Computed values

Formula & Symmetry & System & Functional & Remark & ⁷⁵As nuclear quadrupole coupling constant [MHz] & N↑ − N↓ in the atom's Voronoi cell [electrons] \\
\hline
zinc-blende GaAs & F-43m & Ga on As's site next to Si on As's site, charge 0, spin 1/2, about C1 symmetry, nucleus: As with 4 Ga at 2.46 to 2.48 Å, 3.82 Å from the atom with the most spin & DD-PBE0 on HSE06 geometries & sensitive to the k-mesh & 24.9 & 0.035 \\